Computed values

With DFT (r2SCAN), we obtain for niobium gallium carbide MAX phase (P63/mmc) a volumetric mass density of 7.68 g/cm³, a decomposition energy ΔEd (compound minus competing phases) of -16 meV per atom, a cohesive energy (E_coh) of 6.42 eV/atom and a DOS(EF) of 0.43 per eV per atom. Measurements on Nb2GaC (P63/mmc) find a density of 7.73 g/cm³.
Calculations on trigonal SnSiTe3 (P-31m) with DFT (r2SCAN) yield a volumetric mass density of 5.32 g/cm³, a decomposition energy ΔEd (compound minus competing phases) of -19 meV per atom, a cohesive energy (E_coh) of 3.13 eV/atom and a DOS(EF) of 0.41 per eV per atom.
With r²SCAN+rVV10, we obtain for tetragonal Li2HgSiTe4 (I-42m) a volumetric mass density of 5.22 g/cm³, a decomposition energy ΔEd (compound minus competing phases) of 12 meV per atom and a cohesive energy (E_coh) of 2.87 eV/atom.
Calculations on tetragonal Fe-Ni compound Fe5Ni4 (I4/mmm) with DFT (r2SCAN) yield a volumetric mass density of 8.38 g/cm³, a decomposition energy ΔEd (compound minus competing phases) of 68 meV per atom, a cohesive energy (E_coh) of 4.69 eV/atom and a DOS(EF) of 0.75 per eV per atom.